DFT results

r2SCAN+rVV10//rev-vdW-DF2 run on step SiBr* + H* → HBr* + Si* on the (321) facet of Mo (remark: not checked against measurements) finished: ΔE_rxn (species adsorbed separately) = 0.62 eV
r2SCAN+rVV10 run on clean ruthenium (0001) surface, reaction MoO2Cl2 → MoO2Cl* + Cl* at a full inhibitor layer of aniline (bound by aniline → C6H6N* + ½ H2; 1.9 per nm²), less one molecule per cell,, supercell area of 1.57 nm² (remark: not checked against measurements) finished: reaction energy to the adsorbed products, relative to the separated reactants = -3.97 eV
r2SCAN+rVV10 run on bare W(110), reaction Mo(NMe2)4 → C8H23MoN4* + H* (by C-H scission; Mo(NMe2)4 = tetrakis(dimethylamido)molybdenum) at a full inhibitor layer of acetic acid (bound by AcOH → C2H3O2* + ½ H2; 7.4 per nm²), less one molecule per cell,, 1.48 nm² cell (remark: not checked against measurements; a product has no bond to the surface, and might desorb; the inhibitors move aside, over an unknown barrier) finished: reaction energy to the adsorbed products, relative to the separated reactants = 0.32 eV
RPBE//rev-vdW-DF2 run on Al(N(CH3)2)F2(ad) dissociation to AlF2(ad) + N(CH3)2(ad) over Al3Ta(110) (Al termination) (remark: this method puts whole depositions too far uphill) finished: ΔE_rxn (species adsorbed separately) = 0.65 eV
rev-vdW-DF2 run on the reaction NH2NH* → NHNH* + H* on Ir(111) (remark: not checked against measurements) finished: ΔE_rxn (species adsorbed separately) = 0.25 eV
rev-vdW-DF2 run on dissociation of SiCl2OCH(CH2N(CH3)2)(CH3)* into dmap* and SiCl2* on the Si-terminated NiSi2(111) surface, dmap: 1-dimethylamino-2-propoxide (remark: not checked against measurements) finished: ΔE_rxn (species adsorbed separately) = 0.25 eV
optB88-vdW//r2SCAN+rVV10 run on Si(100) (2×1) reconstructed surface with every dimer atom capped by one Cl, reaction BuSH → SBu* + H* (by S-H scission, opening one of the surface's Si-Si bonds; BuSH = butanethiol), supercell area of 1.18 nm² (remark: not checked against measurements) finished: reaction energy to the adsorbed products, relative to the separated reactants = -0.11 eV
r2SCAN+rVV10 run on a-SiO2 with an OH site density of 4.1 sites/nm², reaction O-H* + Ru(tmm)(CO)3 → O-Ru(CO)3(tmm·H)* (Ru(tmm)(CO)3 = tricarbonyl(trimethylenemethane)ruthenium) at a full inhibitor layer of 1,2,4-triazole (bound by triazole + OH* → C2H2N3* + H2O; 3.4 per nm²), supercell area of 1.45 nm² (remark: not checked against measurements; one patch of a glass that a learned potential made; the slab has a lower form) finished: reaction energy to the adsorbed products, relative to the separated reactants = 1.63 eV
r2SCAN+rVV10//rev-vdW-DF2 run on the reaction hfac* + O* → CF3C(O)CC(CF3)O* + OH* on Rh(211), hfac: hexafluoroacetylacetonate (remark: not checked against measurements; the slab's lower magnetic state isn't used) finished: ΔE_rxn (species adsorbed separately) = 0.08 eV
optB88-vdW//rev-vdW-DF2 run on CH3CHCH(ads) → CH3CCH(ads) + H(ads) on Si-terminated NbSi2(10-12) (remark: not checked against measurements) finished: ΔE_rxn (species adsorbed separately) = -0.08 eV